DFT results

chalcostibite CuSbS2 (Pnma), S antisite on the Sb site; HSE; transition level above valence band (+1/0) 0.17 eV; transition level below conduction band (+1/0) 1.44 eV; transition level above valence band (0/-1) 0.44 eV; transition level below conduction band (0/-1) 1.18 eV